alpha-Al2O3 (space group R-3c), Cl on O's site next to interstitial H, charge +1, spin 1/2, about C1 symmetry, nucleus: O with 4 Al at 1.84 to 1.98 Å and 1 H at 2.01 Å, 2.01 Å from the atom with the most spin by PBEsol on HSE06 geometries (remark: this charge is never the stable one) -> Fermi contact hyperfine coupling a_iso of ¹⁷O -32.7 MHz, anisotropic ¹⁷O hyperfine coupling constant b (A∥ = a + 2b) -9.21 MHz, ¹⁷O quadrupolar coupling constant CQ 1.90 MHz, net spin within the atom's Voronoi cell 0.053 electrons
wurtzite ZnO (space group No. 186), phosphorus substituting for oxygen, charge 0, spin 1/2, about C1 symmetry, nucleus: O with 4 Zn at 1.97 to 1.99 Å, 3.29 Å from the atom with the most spin by DFT-HSE06 -> Fermi contact hyperfine coupling a_iso of ¹⁷O -14.9 MHz, anisotropic ¹⁷O hyperfine coupling constant b (A∥ = a + 2b) -6.34 MHz, ¹⁷O quadrupolar coupling constant CQ -0.56 MHz, EFG asymmetry parameter η 0.52, net spin within the atom's Voronoi cell 0.037 electrons, spin-up minus spin-down s occupation in the atom's PAW sphere 0.002 electrons
α-quartz SiO2 (space group No. 154), complex formed by zirconium substituting for silicon and a vacancy on the oxygen sublattice, charge -1, spin 1/2, about C1 symmetry, nucleus: O with 2 Si at 1.60 to 1.68 Å, 3.91 Å from the atom with the most spin by DFT-HSE06 -> Fermi contact hyperfine coupling a_iso of ¹⁷O -5.47 MHz, anisotropic ¹⁷O hyperfine coupling constant b (A∥ = a + 2b) -1.91 MHz, ¹⁷O quadrupolar coupling constant CQ -4.89 MHz, EFG asymmetry parameter η 0.32, net spin within the atom's Voronoi cell 0.015 electrons, spin-up minus spin-down s occupation in the atom's PAW sphere 0.001 electrons
InGaZnO4 (space group No. 10), chromium substituting for gallium, Ga and Zn ordered in rows, charge +2, spin 1/2, about Cs symmetry, nucleus: O with 1 Cr at 1.80 Å and 3 In at 2.26 to 2.40 Å, 1.8 Å from the atom with the most spin by r²SCAN on HSE06 geometries (remark: in a test radical the isotropic part was over 25% off the all-electron value) -> Fermi contact hyperfine coupling a_iso of ¹⁷O -2.52 MHz, anisotropic ¹⁷O hyperfine coupling constant b (A∥ = a + 2b) -7.81 MHz